Computed values

Compound & Space group & Functional & Remark & E$_{mix}$ (ref. Y$_{3}$ScO$_{6}$ and Bi$_{3}$ScO$_{6}$, both R$\bar{3}$) [meV atom⁻¹] \\
\hline
YBi$_{2}$ScO$_{6}$ & P1, triclinic & WC & doubtful: it includes the strain energy of another functional's geometry & -1.854 \\